{"formula": "La2WO6", "sg": "P212121, No. 19", "xc": "r²SCAN", "nearest neighbours (W–O) [Å]": 1.84, "nearest neighbours (La–O) [Å]": 2.34}
{"formula": "Rb3ScNb2O8", "sg": "P-3m1, No. 164", "xc": "r²SCAN", "nearest neighbours (Nb–O) [Å]": 1.79, "nearest neighbours (Sc–O) [Å]": 2.13, "nearest neighbours (Rb–O) [Å]": 2.67}
{"formula": "Sc4CoNi3", "sg": "P4/mmm, No. 123", "xc": "r²SCAN", "nearest neighbours (Sc–Ni) [Å]": 2.71, "nearest neighbours (Sc–Co) [Å]": 2.72}
{"formula": "ScZrAs2", "sg": "R-3m", "xc": "r²SCAN", "nearest neighbours (Sc–As) [Å]": 2.72, "nearest neighbours (Zr–As) [Å]": 2.74}
{"formula": "Gd2Ni2Sn", "sg": "Cmmm, No. 65", "xc": "r²SCAN", "nearest neighbours (Ni–Ni) [Å]": 2.46, "nearest neighbours (Ni–Sn) [Å]": 2.76, "nearest neighbours (Gd–Ni) [Å]": 2.85}
{"formula": "TiFeGa2", "sg": "P4/mmm", "xc": "r²SCAN", "nearest neighbours (Ga–Ga) [Å]": 2.72, "nearest neighbours (Ti–Fe) [Å]": 2.72}
{"formula": "Y2Ni3PtP4", "sg": "P-4m2, No. 115", "xc": "r²SCAN", "nearest neighbours (Ni–P) [Å]": 2.24, "nearest neighbours (Pt–P) [Å]": 2.40, "nearest neighbours (Y–P) [Å]": 2.98}
{"formula": "Lu2Au", "sg": "Pnma, No. 62", "xc": "r²SCAN", "nearest neighbours (Lu–Au) [Å]": 2.81}
{"formula": "CaAuZn", "sg": "Imm2, No. 44", "xc": "r²SCAN", "nearest neighbours (Au–Zn) [Å]": 2.60, "nearest neighbours (Ca–Zn) [Å]": 3.10, "nearest neighbours (Ca–Au) [Å]": 3.13}
{"formula": "BaCuIrO5", "sg": "C2/c, No. 15", "xc": "r2SCAN+U", "nearest neighbours (Cu–O) [Å]": 1.88, "nearest neighbours (Ir–O) [Å]": 1.91, "nearest neighbours (Ba–O) [Å]": 2.63}
{"formula": "K2NbCl6", "sg": "P4/mnc, No. 128", "xc": "r2SCAN+rVV10", "nearest neighbours (Nb–Cl) [Å]": 2.41, "nearest neighbours (K–Cl) [Å]": 3.22}
{"formula": "Ti3Rh2Au3", "sg": "P-62m", "xc": "r²SCAN", "nearest neighbours (Ti–Rh) [Å]": 2.60, "nearest neighbours (Rh–Au) [Å]": 2.79}